Calculated properties

As-substituted 3C-SiC (F-43m, 1.56% of the C sublattice, dopant concentration 7.6×10²⁰ cm⁻³), periodic charge-neutral doping, pristine r2SCAN lattice constants | r²SCAN (remark: not checked against measurements) | ⟨Δa/a⟩ expected on full cell relaxation 0.371 % | solute lattice expansion coefficient (linear strain per solute number density) 4.91 Å3 | theoretical strain-induced band-gap shift (dopant lattice strain only) 0.007 eV
GaN (P63mc) with Zn on 1.39% of the Ga sites (6.1×10²⁰ cm⁻³), periodic array of neutral dopants, at the undoped r2SCAN lattice | r²SCAN (remark: not checked against measurements) | ⟨Δa/a⟩ expected on full cell relaxation 0.023 % | relative c-axis expansion expected on cell optimization 0.066 % | relative change in lattice parameter perpendicular to c at zero stress 0.002 % | solute lattice expansion coefficient (linear strain per solute number density) 0.38 Å3 | theoretical strain-induced band-gap shift (dopant lattice strain only) -0.007 eV
Ga-substituted 3C-SiC (F-43m, 1.56% of the Si sublattice, dopant concentration 7.6×10²⁰ cm⁻³), periodic charge-neutral doping, pristine r2SCAN lattice constants | r²SCAN (remark: not checked against measurements) | ⟨Δa/a⟩ expected on full cell relaxation 0.108 % | solute lattice expansion coefficient (linear strain per solute number density) 1.42 Å3 | theoretical strain-induced band-gap shift (dopant lattice strain only) 0.002 eV
3C polytype of SiC (F-43m) with antimony substituting for 3.12% of the carbon at a dopant density of 1.5×10²¹ cm⁻³, periodic charge-neutral doping, pristine r2SCAN lattice constants | r²SCAN (remark: not checked against measurements) | ⟨Δa/a⟩ expected on full cell relaxation 1.133 % | solute lattice expansion coefficient (linear strain per solute number density) 7.50 Å3 | theoretical strain-induced band-gap shift (dopant lattice strain only) 0.022 eV